First-principles data

Task: estimate the PBEsol result for the NiCuAl2(110) surface [P4/mmm, no. 123] (film thickness 4.1 Å).
Answer: average nearest-neighbor distance 2.465 Å, vertical distance between the film's topmost and bottommost nuclei 2.164 Å and minimum nearest-neighbour distance 2.434 Å

Q: What does PBEsol give for the rhombohedral BiAlO3(11-20) surface (film thickness 5.4 Å)?
A: The average nearest-neighbor distance is 1.866 Å, the vertical distance between the film's topmost and bottommost nuclei is 3.821 Å and the minimum nearest-neighbour distance is 1.753 Å.

Q: What does PBEsol give for the AuCuSn2(100) surface [Pnnm, no. 58] (film thickness 10.5 Å)?
A: The average nearest-neighbor distance is 2.633 Å, the vertical distance between the film's topmost and bottommost nuclei is 10.17 Å and the minimum nearest-neighbour distance is 2.570 Å.

Task: estimate the PBEsol result for the InCo(110) surface [Pm-3m, no. 221] (film thickness 4.3 Å).
Answer: average nearest-neighbor distance 2.632 Å, vertical distance between the film's topmost and bottommost nuclei 2.821 Å and minimum nearest-neighbour distance 2.625 Å

Task: estimate the PBEsol result for a (010) film of platinum monogermanide (PtGe) (~7 Å thick, outermost Pt replaced by Co).
Answer: average nearest-neighbor distance 2.311 Å, vertical height h between the lowest and highest atoms 5.060 Å and minimum distance d_min from a substitution site to any atom in the rest of the slab 2.244 Å

Task: estimate the PBEsol result for a (110) film of GaN (about 11 Å thick, with In for the outermost Ga).
Answer: average nearest-neighbor distance 1.957 Å, vertical height h between the lowest and highest atoms 9.990 Å and minimum distance d_min from a substitution site to any atom in the rest of the slab 2.050 Å

Task: estimate the PBE result for the TaMoN2(10-10) surface [P-3m1, no. 164] (film thickness 10.0 Å).
Answer: average nearest-neighbor distance 2.146 Å, vertical distance between the film's topmost and bottommost nuclei 8.799 Å and minimum nearest-neighbour distance 2.097 Å

Task: estimate the PBEsol result for the PdCd3(111) surface [Pm-3m, no. 221] (film thickness 9.6 Å).
Answer: average nearest-neighbor distance 2.829 Å, vertical distance between the film's topmost and bottommost nuclei 7.598 Å and minimum nearest-neighbour distance 2.771 Å

Task: estimate the PBEsol result for the (100) surface of Ca2Au2Pb [P4/mbm] (7.9 Å film).
Answer: average nearest-neighbor distance 2.936 Å, vertical distance between the film's topmost and bottommost nuclei 6.244 Å and minimum nearest-neighbour distance 2.851 Å

Task: estimate the PBE result for the (0001) surface of In [P63/mmc] (13.8 Å film).
Answer: average nearest-neighbor distance 3.363 Å, vertical distance between the film's topmost and bottommost nuclei 10.99 Å and minimum nearest-neighbour distance 3.349 Å

Q: What does PBE give for the Nb3VN4(11-20) surface [P-6m2, no. 187] (film thickness 4.4 Å)?
A: The average nearest-neighbor distance is 2.058 Å, the vertical distance between the film's topmost and bottommost nuclei is 2.797 Å and the minimum nearest-neighbour distance is 1.963 Å.

Q: What does PBE give for a sheet of Ga4TeS3?
A: The average nearest-neighbor distance is 2.407 Å, the vertical height h between the lowest and highest atoms is 4.963 Å, the unit cell dimension a is 3.763 Å, the lattice constant b is 6.471 Å, the average distance from S to its 3 nearest neighbors is 2.386 Å and the average distance from Te to its 3 nearest neighbors is 2.638 Å.

Task: estimate the PBEsol result for the wurtzite aluminium phosphide(10-10) surface [P63mc, no. 186] (film thickness 6.7 Å).
Answer: average nearest-neighbor distance 2.305 Å, vertical distance between the film's topmost and bottommost nuclei 4.880 Å and minimum nearest-neighbour distance 2.265 Å

Q: What does PBEsol give for the ZnSiS3(010) surface [Cc, no. 9] (film thickness 16.7 Å)?
A: The average nearest-neighbor distance is 2.124 Å, the vertical distance between the film's topmost and bottommost nuclei is 15.24 Å and the minimum nearest-neighbour distance is 2.025 Å.

Q: What does LDA give for α-quartz germania [P3121, no. 152] (remark: doubtful)?
A: The average nearest-neighbor distance is 1.741 Å and the minimum nearest-neighbour distance is 1.741 Å.

Task: estimate the PBE+D3(BJ) result for a sheet of ZrMo2O8 [P-3m1] (1 layer).
Answer: average nearest-neighbor distance 1.782 Å, vertical height h between the lowest and highest atoms 6.945 Å and unit cell dimension a 5.891 Å

Task: estimate the PBEsol result for the (010) surface of In2GaAl2P5 [Cm] (4.0 Å film).
Answer: average nearest-neighbor distance 2.336 Å, vertical distance between the film's topmost and bottommost nuclei 2.654 Å and minimum nearest-neighbour distance 2.285 Å

Task: estimate the PBE result for a (100) film of indium bismuthide (InBi) (~10 Å thick, outermost Bi replaced by As).
Answer: average nearest-neighbor distance 2.856 Å, vertical height h between the lowest and highest atoms 7.048 Å and minimum distance d_min from a substitution site to any atom in the rest of the slab 2.754 Å

Task: estimate the PBEsol result for the GeSiCSn(11-20) surface [P3m1, no. 156] (film thickness 5.6 Å).
Answer: average nearest-neighbor distance 2.049 Å, vertical distance between the film's topmost and bottommost nuclei 4.682 Å and minimum nearest-neighbour distance 1.773 Å

Q: What does PBE give for a (100) film of Fe2Co5 (approximately 8 Å thick, {310} in cubic notation, with manganese replacing the outermost iron)?
A: The average nearest-neighbor distance is 2.402 Å, the vertical height h between the lowest and highest atoms is 6.981 Å and the minimum distance d_min from a substitution site to any atom in the rest of the slab is 2.570 Å.

Task: estimate the PBE result for the MgZn4S5(11-20) surface [R3m, no. 160] (film thickness 5.8 Å).
Answer: average nearest-neighbor distance 2.305 Å, vertical distance between the film's topmost and bottommost nuclei 4.262 Å and minimum nearest-neighbour distance 2.258 Å

Q: What does PBE give for the layered hexagonal aluminum nitride(10-10) surface [P63/mmc, no. 194] (film thickness 5.7 Å)?
A: The average nearest-neighbor distance is 1.878 Å, the vertical distance between the film's topmost and bottommost nuclei is 3.886 Å and the minimum nearest-neighbour distance is 1.865 Å.

Q: What does PBE+D3(BJ) give for a sheet of Bi2Te3 [R-3m] (3 layers)?
A: The average nearest-neighbor distance is 3.096 Å, the vertical height h between the lowest and highest atoms is 27.80 Å and the avg. interlayer spacing is 10.13 Å.

Task: estimate the PBEsol result for the (010) surface plane of sodium superoxide (NaO2) [Pnnm, no. 58] (film thickness 13.9 Å).
Answer: average nearest-neighbor distance 1.669 Å, vertical distance between the film's topmost and bottommost nuclei 12.13 Å and minimum nearest-neighbour distance 1.334 Å